m-ZrO2, (F_{O} + La_{Zr}) complex, charge +1, spin 1/2, on the O site with 3 Zr at a mean 2.09 Å, about C1 symmetry, nucleus: Zr with 7 O at 2.02 to 2.37 Å, 2.12 Å from the atom with the most spin
functional: DD-PBE0 on HSE06 geometries
remark: a lower, rearranged state exists; the isotropic part is numerically unsure by about 3 MHz; the isotropic part lacks core polarization
⁹¹Zr Fermi contact term A_iso: 14.1 MHz